DFT results

Se at the P position (SeP) in Sc2HfP2 (space group P4/mbm, no. 127) (1 in 16) was studied in r2SCAN+D3(BJ), where its substitution energy equals 0.2 eV.

Ca at the Sr position (CaSr) in Sr2Pt3AgAl4 (space group P-4m2, no. 115) (1 in 8) was studied in r2SCAN+SOC (remark: doubtful: it includes the strain energy of another functional's geometry), where its substitution energy equals -0.1 eV.

Within PET-OMat-S (machine-learned potential), Cd substituting for In in Ti3Ir4In (space group P4/mmm) (1 in 4) is found to have a substitution energy of 0.4 eV.

Within PET-OMat-S (machine-learned potential), Ru at the Fe position (RuFe) (next to 5 Co and 3 Fe) in Fe5Co3 (space group R-3m, no. 166) (1 in 20) is found to have a substitution energy of 0.9 eV.

Within r2SCAN, Sn substituting for As (next to 2 Bi and 4 Sb) in BiSbAs2 (space group Pm) (1 in 16) is found to have a substitution energy of 0.3 eV.

Fe substituting for Nb (5-fold site) in γ-Nb4N3 (space group I4/mmm) (1 in 20) was studied in HSE06, where its substitution energy equals 1.8 eV.

Zn at the Cd position (ZnCd) (site 1 of 5) in Cd5HgS3Se3 (space group Cm, no. 8) (1 in 15) was studied in TM (remark: doubtful: it includes the strain energy of another functional's geometry), where its substitution energy equals -0.2 eV.

In substituting for Sn in SnGe5 (space group Cm) (1 in 6) was studied in MS0 (remark: doubtful: it includes the strain energy of another functional's geometry), where its substitution energy equals 0.3 eV.

Within optB88-vdW, substitutional sodium on the scandium site in AlB2-type scandium diboride (site fraction 1/8) (remark: doubtful: it includes the strain energy of another functional's geometry) is found to have a substitution energy of 4.0 eV.

Within SevenNet-l3i5 (machine-learned potential), Ge at the Sb position (GeSb) (site 1 of 2) in In6AlP5Sb2 (space group P1, no. 1) (1 in 4) is found to have a substitution energy of 0.4 eV.

Sb at the Mo position (SbMo) (site 1 of 2) in TaWMo2Se8 (space group Cm, no. 8) (1 in 4) was studied in HSE06+D3(BJ) (remark: doubtful: the cells may differ in a second way, such as a distortion that only some of them made, so their differences needn't come from the stated change), where its substitution energy equals 4.8 eV.

Nb substituting for Ti in Hf3Ti2C5 (space group C2/m) (1 in 6) was studied in r2SCAN, where its substitution energy equals 0.1 eV.

P substituting for S (next to 1 Mo and 2 Ti) in TiMo2S3Se3 (space group Cm) (1 in 9) was studied in r2SCAN+D3(BJ), where its substitution energy equals 1.9 eV.

Within r2SCAN+rVV10, Mn at the Cr position (MnCr) in CrPt6In (space group P4/mmm, no. 123) (1 in 4) (remark: doubtful: it includes the strain energy of another functional's geometry) is found to have a substitution energy of -0.8 eV.

Within r2SCAN, Fe at the Cu position (FeCu) in IrCuIn4 (space group Fmmm, no. 69) (1 in 4) (remark: doubtful: it includes the strain energy of another functional's geometry) is found to have a substitution energy of 0.3 eV.

Within r2SCAN, N substituting for O (2-fold site) in BaVO3Cl (space group Pnma) (1 in 24) is found to have a substitution energy of 5.1 eV.

Si substituting for Ge in ZrGeO4 (space group C2/c) (1 in 4) was studied in LDA (remark: doubtful: it includes the strain energy of another functional's geometry), where its substitution energy equals -3.4 eV.

Se substituting for Te in Cu2CdSnTe4 (space group I-42m) (1 in 16) was studied in r2SCAN, where its substitution energy equals -0.3 eV.

Within PET-OMat-S (machine-learned potential), Ru at the Fe position (RuFe) (next to 1 B, 4 Fe, 1 Nb and 4 Ta) in TaNbFe2B2 (space group Amm2, no. 38) (1 in 10) is found to have a substitution energy of 0.0 eV.

Within r2SCAN, Si substituting for In (site 2 of 2) in Ti12AgIn3 (space group P4/mmm) (1 in 6) is found to have a substitution energy of -1.1 eV.

Within r2SCAN+SOC, I at the Te position (ITe) (site 1 of 2) in Sc4AsTe3 (space group I4/mmm, no. 139) (1 in 12) (remark: doubtful: it includes the strain energy of another functional's geometry) is found to have a substitution energy of 1.2 eV.

Within r2SCAN+rVV10, Au substituting for Fe (next to 8 Fe) in Fe3Al (space group Fm-3m) (1 in 24) is found to have a substitution energy of 1.0 eV.

Within r2SCAN, P at the N position (PN) in Zr2TiMo3N6 (space group P312, no. 149) (1 in 18) (remark: doubtful: the cells may differ in a second way, such as a distortion that only some of them made, so their differences needn't come from the stated change) is found to have a substitution energy of 2.1 eV.

Te at the Ca position (TeCa) in cubic calcium fluoride (1 in 8) was studied in LDA (remark: doubtful: it includes the strain energy of another functional's geometry), where its substitution energy equals 10.4 eV.